At the transition-state theory on rev-vdW-DF2//r2SCAN+rVV10 level, the ligand transfer F* + BBr3 → Br* + BFBr2, which hands Br to a top Si atom (originally bonded to 3 O and 1 F) on amorphous SiO2 film surface carrying 4.1 fluorine atoms per nm² (simulation cell with a 1.45 nm² cross-section parallel to the surface) (remark: r2SCAN+rVV10 missed its lab check on barriers; one patch of a glass that a learned potential made; the surface is metastable, as it has a lower form) shows a lg(r/s⁻¹) per free surface site at 150 °C, starting from the gas at a pressure of 1 Torr of -13.4, a lg(r/s⁻¹) per free surface site at 250 °C, starting from the gas at a pressure of 1 Torr of -10.8, a lg(r/s⁻¹) per free surface site at 350 °C, starting from the gas at a pressure of 1 Torr of -9.0, a log10 k (k in s⁻¹) at 150 °C, starting from the adsorbed state of -6.1, a log10 k (k in s⁻¹) at 250 °C, starting from the adsorbed state of -2.7 and a log10 k (k in s⁻¹) at 350 °C, starting from the adsorbed state of -0.4.
At the transition-state theory on ωB97M-V//r2SCAN+rVV10 level, the reaction Ge-H* + ZrCl4 → Ge-Cl* + ZrHCl3 (ligand's swap with surface hydrogen) on Ge(100)-(2×1):H, one H per surface dimer atom (cell cross-section 1.28 nm² parallel to the surface) (remark: not checked against measurements; the products lie above the transition state) shows a log rate (base 10, s⁻¹ per free site) with the gas at 1 Torr as the initial state, at 100 °C of -8.6, a log rate (base 10, s⁻¹ per free site) with the gas at 1 Torr as the initial state, at 200 °C of -6.6, a log rate (base 10, s⁻¹ per free site) with the gas at 1 Torr as the initial state, at 300 °C of -5.2, a log rate (base 10, s⁻¹ per free site) with the gas at 1 Torr as the initial state, at 400 °C of -4.3, a log10 k (s⁻¹) for barrier crossing from the adsorbed state, 100 °C of -5.7 and a log10 k (s⁻¹) for barrier crossing from the adsorbed state, 200 °C of -1.9.
According to transition-state theory on HSE06-D3(BJ)//r2SCAN+rVV10, the reaction In(CH3)3(g) → In(CH3)2* + CH3* (dissociative adsorption) at two neighbouring rebonded atoms at a step's foot (bare Si and bare Si) on otherwise hydrogen-terminated Si(001) 2x1 surface with rebonded SB-type steps (cell cross-section 4.73 nm² parallel to the surface) (remark: r2SCAN+rVV10 missed its lab check on barriers; a barrierless path may exist; a lower path may exist) has a log rate (base 10, s⁻¹ per free site) with the gas at 1 Torr as the initial state, at 600 °C of 4.0, a log rate (base 10, s⁻¹ per free site) with the gas at 1 Torr as the initial state, at 800 °C of 3.7, a log rate (base 10, s⁻¹ per free site) with the gas at 1 Torr as the initial state, at 1000 °C of 3.4, a log10 k (s⁻¹) for barrier crossing from the adsorbed state, 400 °C of 9.8, a log10 k (s⁻¹) for barrier crossing from the adsorbed state, 600 °C of 10.4 and a log10 k (s⁻¹) for barrier crossing from the adsorbed state, 800 °C of 10.8.